Calculated properties

1. Pd2 Pt1 S5 Se1, two-dimensional structure: HSE06 hybrid DFT (remark: doubtful: it includes the strain energy of another functional's geometry) enthalpy of mixing from the two-dimensional end members Pt$_{3}$SeS$_{5}$ and Pd$_{3}$SeS$_{5}$ of the same structure type 0.711 meV atom⁻¹